{"compound": "LiCu2O2", "space_group": "Pnma", "method": "r²SCAN", "V/N [Å³/atom]": 10.0}
{"compound": "(10-10) HfFe3 surface", "space_group": "P63/mmc", "system": "slab: large", "method": "RPBE", "DFT-RPBE adsorption energy E_ads of C [eV]": 0.88, "DFT-RPBE adsorption energy E_ads of O [eV]": -2.57, "carbon adsorption energy minus oxygen adsorption energy calculated with the RPBE functional [eV]": 3.448}
{"compound": "zircon-type ThGeO4", "method": "r²SCAN", "density ρ [g cm⁻³]": 7.09, "energy relative to the most stable decomposition products [meV per atom]": -9, "cohesive energy per atom [eV per atom]": 6.55, "expt.": "density 7.08 g/cm³ (zircon (β), directly measured density)"}
{"compound": "tetragonal SiS2", "space_group": "I-42d", "system": "Si-site Co", "method": "r2SCAN, against HSE06's band edges", "donor transition level below the conduction band minimum [eV]": 3.54, "acceptor ionization energy [eV]": 1.46, "deepest defect energy level (above the VBM or below the CBM, whichever is closer) [eV]": 1.64}
{"compound": "BiInO4", "space_group": "I41md", "method": "r²SCAN", "heat of formation [eV per atom]": -1.29}
{"compound": "LaSe2", "space_group": "P21/c", "method": "G0W0 from r2SCAN (with r2SCAN's spin-orbit coupling added)", "smallest direct bandgap in single-shot GW (G₀W₀) with spin–orbit effects [eV]": 1.47, "smallest vertical gap minus band gap by single-shot GW including spin-orbit effects [eV]": 0.64}
{"compound": "(102) Y2Cu3Si surface", "space_group": "Pmm2", "method": "r²SCAN", "remark": "on the Cu side of (102), with the saddle 0.05 eV below the gas", "dissociative adsorption barrier of gas-phase H2 (r2SCAN) [eV]": 0}
{"compound": "Sr2Fe2OSe2F2", "space_group": "I4/mmm", "system": "Br in an interstitial position", "method": "r²SCAN", "remark": "with one Se atom pushed out of its site, with the framework broken", "binding energy of a single interstitial Br atom [eV]": -2.33}
{"compound": "(111) TiTe4 surface", "space_group": "P4/mcc", "method": "r²SCAN", "surface energy σ [J/m²]": 0.22}
{"compound": "anti-Ruddlesden–Popper Ca4As2O", "space_group": "I4/mmm", "system": "Ge on As's site", "method": "the study of a defect in HSE06 (with r2SCAN's lattice and size correction)", "HSE06 donor ionization energy [eV]": 1.64, "E_A − E_VBM of the defect (HSE06) [eV]": 0.63, "deepest defect transition level measured from the nearer of the VBM and CBM (HSE06) [eV]": 0.63}
{"compound": "Gd2MoO6", "space_group": "C2/c", "system": "neutral Mo vacancy defect, molybdenum chemical potential at its upper limit", "method": "r2SCAN+U", "formation enthalpy [eV]": 10.90}
{"compound": "ZrFe3", "space_group": "P63/mmc", "method": "r²SCAN", "density ρ [g cm⁻³]": 7.53, "energy relative to the most stable decomposition products [meV per atom]": 24, "cohesive energy per atom [eV per atom]": 5.05, "electronic density of states at the Fermi level N(E_F) [per eV per atom]": 0.49}